Simulation summary

monoclinic NiZn$_{5}$O$_{6}$ in C2/m / DFT-PBEsol / largest spin moment on one atom 1.530 μB
orthorhombic InZr$_{3}$B$_{4}$ in Pmmm / DFT (LDA) / volume 12.6 Å³ per atom